Simulation summary

formula	space group	case	functional	formation enthalpy [eV per atom]	expt.
Na3GdI3Br3	R3, #146	-	r2SCAN+rVV10	-1.69	-
CuGe12Si16Sb3	P1, #1	-	r²SCAN	0.07	-
La3NdO6	R-3	-	HSE06	-3.50	-
CsAuSnSe3	C2/m, #12	-	r2SCAN+rVV10	-0.69	-
Y17Zr6WO36	P1, #1	-	r²SCAN	-3.60	-
Ca3Al2O6	R-3m, #166	-	HSE06	-3.02	Ca3Al2O6 (Pa-3): formation enthalpy -3556.4 kJ/mol (298 K)
SrCuP	P63/mmc	-	r²SCAN	-0.96	-
PtIn2	Fm-3m, #225	no spin	r²SCAN	-0.61	-
La3Si2O7Cl3	P21, #4	-	r²SCAN	-3.32	-
K2AuP	Cmcm, #63	-	r²SCAN	-0.60	-
La11ScIn20O48	F222	-	HSE06	-2.31	-
BiScO3	C2/c, #15	-	HSE06	-2.39	-
Ag16CuIn15Te24Se8	P1, #1	-	r2SCAN+rVV10	-0.33	-
WCo17Si6B3	Amm2, #38	no spin	r²SCAN	-0.11	-
TaNiP	Pnma, #62	-	r²SCAN	-0.81	-
Rb2Pb2O3	I213, #199	-	r2SCAN+rVV10	-1.42	-
CuMg2V2O8	P21/c, #14	-	r2SCAN+U+rVV10	-2.39	-
BaYF5	C2/c	-	r²SCAN	-4.38	-
ZrP2	Pnma	no spin	r²SCAN	-1.08	-
C40 TaSi2	-	-	r²SCAN	-0.46	formation enthalpy -28.5 kcal/mol (hexagonal, 298 K)
CaLa3AlS7	P63	-	HSE06	-2.13	-
Hf44PtB90	Cmmm, #65	-	PBEsol	-1.04	-
hcp Re	P63/mmc	-	r²SCAN	0.00	-
PbGe4Te4Se	R3m, #160	-	vdW-DF-cx	-0.17	-
AgCdGaTe3	I-42d, #122	-	r²SCAN	-0.41	-
Sc3Hf5N8	R-3m, #166	-	r²SCAN	-2.08	-
Er3Rh7P4	C2/m, #12	-	r²SCAN	-1.20	-
La12Y11InO24(O2)12	Cm, #8	-	r²SCAN	-3.07	-
LaGaSe2	Cmcm, #63	-	r²SCAN	-1.58	-
CuCdAlTe3	I-42d, #122	-	r²SCAN	-0.46	-
Nb3Al2C	P4132, #213	-	PBEsol	-0.50	-
Bi3TaO7	C2221	-	r²SCAN	-1.90	-